Computed values

4H-silicon carbide, Mg_Si-H_i, 4H polytype, charge 0, spin 1/2, on the quasi-cubic site of Si, about C1 symmetry, nucleus: C with 3 Si at 1.85 to 1.87 Å and 1 Mg at 2.07 Å, with the most spin; r2SCAN on HSE06 geometries (remark: in a test radical the isotropic part was over 25% off the all-electron value); isotropic ¹³C hyperfine coupling constant: 63.3 MHz; axial component b of the carbon-13 hyperfine tensor (A∥ = a + 2b): 40.6 MHz
amorphous HfO2 with 6.7 OH per nm², reaction [C4H9O3P]H* + MoO2Cl2 → [C4H9O3P]MoO2Cl* + HCl at a full inhibitor layer of butylphosphonic acid (bound by BuPO3H2 + OH* → PC4H10O3* + H2O; 3.3 per nm²), 1.19 nm² cell; HSE06-D3(BJ)//r2SCAN+rVV10 (remark: not checked against measurements; one patch of a glass that a learned potential made; the separated products may be too high); energy of the separated products relative to the separated reactants: -0.13 eV